Calculated properties

According to rigid-ion Morse (force field), the strontium calcium magnesium oxide SrCaMg$_4$O$_6$ (C2/m, No. 12) ((001) plane strained biaxially by +1%) has a total energy per atom referenced to zero strain of 1.703 meV per atom and an average in-plane normal stress (+ tensile, − compressive) of 2.251 GPa.
According to DFT-HSE06, the tantalum aluminum nitride TaAlN (P4/nmm, No. 129) has a calculated electronic band gap of 0.0 eV.
At the DFT-PBEsol level, Ca2PtZn2 (Immm) shows a DOS near E$_F$ (about ±0.2 eV) of 0.588 states/eV per atom.
According to DFT-HSE06, the rubidium thallium scandium selenide RbTlSc$_2$Se$_4$ (P$\bar{6}$m2, No. 187) has a density of 5.374 g/cc, a mean nearest-neighbour (NN) spacing of 2.888 Å, a lattice parameter a of 3.986 Å, a unit-cell edge length c of 15.62 Å and a mean Se-site bond distance (CN = 3) of 2.737 Å.
According to DFT-PBEsol, intermetallic Fe$_3$Pt$_2$Pd (Imma, No. 74) (non-spin-polarized) has a DOS near E$_F$ (about ±0.4 eV) of 1.988 states/eV per atom and an energy relative to the ferromagnetically initialized state of 583.9 meV per Fe atom.
At the rVV10 level, CBr$_2$Se$_4$ (Pna2$_1$, No. 33) (+1.5% [010] uniaxial strain, lateral dimensions fixed) (remark: doubtful: it relaxed to a cell whose proportions differ from the given one's by over 8%) shows a conduction-band effective mass of 0.46 m_0.
At the r2SCAN+D3(BJ) level, LiAg2PCl6 (R3) (-2% biaxial strain in the (0001) plane) shows an atomic volume of 31 Å3/atom.
According to PBEsol+DMFT, intermetallic RhCo$_2$Cu$_2$Al (Imm2, No. 44) has a long-time d-shell moment in the paramagnet (maximum over sites) of 1.131 Bohr magnetons, an instantaneous d-shell moment (maximum over sites) of 1.684 Bohr magnetons and a QP mass enhancement of 2.926.
At the DFT-r2SCAN level, Al8N4AsP3 (Cm) (+1.5% uniaxial strain along [010]) shows a total energy per atom referenced to zero strain of 2.092 meV per atom and a uniaxial stress σ (positive in tension) of 3.001 GPa.
According to MS-B86bl, intermetallic MnAu$_2$ (I4/mmm, No. 139) has a DOS near E$_F$ (about ±0.2 eV) of 0.330 states/eV per atom, an average Fermi velocity of 8.275 10⁵ m/s, a spin polarisation in the vicinity of the Fermi level of -9.39 % and a largest atomic spin magnetic moment of 4.039 Bohr magnetons. Experiment gives it an ordered moment of 3 μB (CaC2 type, for Mn).
According to DFT-HSE06, NbPtSe2Te2 (P-3m1) has a DOS near E$_F$ (about ±0.2 eV) of 0.297 states/eV per atom.
At the DFT-PBEsol level, the manganese bismuth phosphide Mn$_6$Bi$_2$P (P$\bar{6}$2m, No. 189) (remark: doubtful: it relaxed to a cell whose proportions differ from the given one's by over 8%) shows an atomic volume of 15 Å3/atom.